Calculated properties

HSE06@PBE run on Al5GaTe2Se4, two-dimensional (2D) nanosheet (remark: doubtful) finished: E_vac − E_CBM = 3.59 eV
PBE run on Cd3SSeTe (space group P3m1), neutral native Cd interstitial (Cd_i), periodic cell with 24 atoms finished: theoretical energy of the lowest unoccupied state relative to the highest occupied state = 0.000 eV
PBEsol run on ordered In0.75Ga0.25As (space group P-43m), neutral antisite In on the As sublattice (In_As), 32-site supercell, all Δμ = 0 relative to the elemental phases (remark: doubtful: it includes the strain energy of another functional's geometry) finished: E_form = 1.93 eV
LDA run on MgZn2O3 (space group C2/m), (100) surface, 8.9 Å film finished: E_vac − E_CBM = 4.47 eV
PET-MAD-S 1.6 (machine-learned potential) run on HfZrTi2N4 (space group R-3m) finished: C44 = 180.6 GPa, polycrystalline Poisson's ratio ν (Hill average) = 0.241, polycrystalline longitudinal elastic wave velocity v_l = 7.186 km/s, isotropic aggregate V_S = 4.199 km/s, Debye temperature Θ_D from the average sound velocity = 628.5 K
LDA run on Cd2ZnSeTe2(010) (space group Imm2), 6.5 Å thin film finished: IP = 5.29 eV
MS2 run on ordered Hf0.5Ti0.5SiO4 (space group I-4m2) (remark: doubtful: it includes the strain energy of another functional's geometry) finished: ΔH_f = -3.15 eV/atom
r2SCAN+rVV10 run on ordered Ga0.4Al0.6P0.8As0.2(11-20) (space group R3m), 7.8 Å thin film finished: IP = 5.78 eV